| formula | system | theory | remark | thermodynamic transition level ε(0/-1) relative to the 4H-SiC valence band maximum [eV] |
|---|---|---|---|---|
| C vacancy with N in place of Si beside it near the interface of SiO2 on the polar faces of 4H-SiC | Si-face (0001) 4H-SiC under study at interface 1 with SiO<sub>2</sub>, defect depth 3.8 Å in the 4H-SiC | TASK | one site in one model; the defect moves or rebonds away from this site; includes a wider rearrangement of the stack; a broken-symmetry spin state; the same calculation in HSE06 missed its lab check | 1.14 |